DFT results

TS2 for the aqueous H₂SO₅ oxidation of the Si-Si bond in the SiHF₂-SiH₃ silicon cluster, 3 further explicit waters, etchant at 1 mol/L, its parts already together, multistep oxidation; at this point: Si-O forms, Si-Si breaks, O-O breaks and H transfer / ωB97M-V/SMD//B3LYP-D4 / Si-Si Wiberg bond order (bond to the leaving group): 0.75 / intrinsic atomic orbital charge on the central Si: 1.39 e / intrinsic atomic orbital charge on the leaving Si: 0.33 e
TS1 of aqueous Si-Si oxidation by HO₂⁻ in the Si cluster model SiH(SiH₃)₂-SiH₃, 6 further explicit waters, etchant at 1 mol/L, multistep oxidation; at this point: Si-O forms / ωB97M-V/SMD//B3LYP-D4 / Si-Si Wiberg bond order (bond to the leaving group): 0.98 / intrinsic atomic orbital charge on the central Si: 0.01 e / intrinsic atomic orbital charge on the leaving Si: 0.46 e
first intermediate in the aqueous cleavage of the Si-Si bond of SiHF-Si on an edge of a ten-atom cage cut from silicon and capped with H, as on a (100) face (a cluster model of silicon) by HF2⁻ with NH4⁺, 3 further explicit waters, etchant at 1 mol/L, its parts already together, associative path; at this point: adduct / ωB97M-V/SMD//B3LYP-D4 / Si-Si Wiberg bond order (bond to the leaving group): 0.94 / intrinsic atomic orbital charge on the central Si: 0.82 e / intrinsic atomic orbital charge on the leaving Si: -0.01 e
first transition state in the aqueous cleavage of the Si-Si bond of SiH(OH)-SiH2 in the ring SiH(OH)(SiH2)5 (a cluster model of amorphous silicon) by water, 3 further explicit waters, in pure water, direct path with no adduct; at this point: Si-O forms, Si-Si breaks and H transfer / ωB97M-V/SMD//B3LYP-D4 / Si-Si Wiberg bond order (bond to the leaving group): 0.09 / intrinsic atomic orbital charge on the central Si: 1.20 e / intrinsic atomic orbital charge on the leaving Si: -0.34 e / Si-O Wiberg bond order (forming bond): 0.71